## α-cristobalite SiO2(101) with 4.9 single silanols per nm², gain peak (mostly the umbrella of CH3 bonded to C) in the infrared difference spectrum (after less before, reacting groups only, field normal to the surface, 20 cm-1 line width) of the step O-H* + Hf(OiPr)4 → O-Hf(OiPr)3* + iPrOH, 1.6 nm² cell
r2SCAN+rVV10 results
remark: such values missed their lab check in r2SCAN+rVV10; the product may have lower forms
harm. freq.: 1382 1/cm

## uncovered (0001) face of ruthenium, band of the rock of CH3 bonded to three Ru (the lower in wavenumber of 2 such; one mode per cell) at the reacting site after the step GaMe3 → GaMe2* + Me*, lateral cell size 1.0 nm²
r2SCAN+rVV10 results
remark: such values missed their lab check in r2SCAN+rVV10; the product may have lower forms
harm. freq.: 429 1/cm
harmonic frequency ω of the deuterated analog (D for H): 322 1/cm

## amorphous HfO₂ surface with 6.7 OH groups per nm², band of the O-H stretch of hydrogen-bonded OH bonded to two Hf (the higher in wavenumber of 2 such; one mode per cell) at the reacting site after the step O-H* + MoO2Cl2 → O-MoO2Cl* + HCl, lateral cell size 1.2 nm²
r2SCAN+rVV10 results
remark: such values missed their lab check in r2SCAN+rVV10; one small patch, and a learned potential made the glass; the product may have lower forms
harm. freq.: 3661 1/cm
harmonic frequency ω of the deuterated analog (D for H): 2664 1/cm

## bare GaN(10-10), gain peak (mostly the antisymmetric C-H stretch of CH3 bonded to N; the 3rd highest in wavenumber of 3 such) in the infrared difference spectrum (after less before, reacting groups only, field normal to the surface, 20 cm-1 line width) of the step Hf(NMe2)4 → Hf(NMe2)3* + NMe2*, lateral cell size 1.0 nm²
r2SCAN+rVV10 results
remark: the product may have lower forms
harm. freq.: 2986 1/cm

## bare Ir(111), band of the C-H stretch of CH3 bonded to O (the 2nd highest in wavenumber of 3 such; one mode per cell) at the reacting site before the step OMe* + H* → MeOH (earlier: MeOH dissociates at a bond to H), 1.0 nm² cell
rev-vdW-DF2 results
remark: such values missed their lab check in r2SCAN+rVV10
harm. freq.: 2778 1/cm

## β-Si3N4(0001) with 6.0 NH2 and 6.0 NH per nm², band of the bend of CH bonded to two C and Ru (mixed with the C-C stretch of CH bonded to two C and Ru; the highest in wavenumber of 4 such; one mode per cell) at the reacting site after the step N-H* + Ru(EtCp)(dmpd) → N-Ru(EtCp)* + Hdmpd (dmpd = 2,4-dimethylpentadienyl), 1.5 nm² cell
r2SCAN+rVV10 results
remark: such values missed their lab check in r2SCAN+rVV10; the product may have lower forms
harm. freq.: 1412 1/cm

## 4H-SiC (P6₃mc, hexagonal), complex of a titanium-on-silicon substitution and a magnesium-on-silicon substitution (Ti_Si–Mg_Si), 4H polytype, charge -2, C1 symmetry, local vibrational mode: the 3rd highest of 5, mostly of atoms other than the defect's Mg, in a phonon gap
PBEsol at r2SCAN's lattice results
remark: its lab check passed, but had no case like this
harm. freq.: 689 1/cm

## uncovered (110) face of molybdenum, band of the bend of CH bonded to two C and three Mo (mixed with the bend of CH bonded to two C and two Mo; bend of CH bonded to two C, Mo and Pt; the highest in wavenumber of 4 such; 4 modes per cell) at the reacting site after the step Pt(MeCp)Me3 → Pt(MeCp)Me2* + Me*, lateral cell size 1.1 nm²
PBEsol results
remark: such values missed their lab check in r2SCAN+rVV10; other bonds also changed, which the equation doesn't show; the product may have lower forms
intensity-weighted band center in the harmonic approximation: 1120 1/cm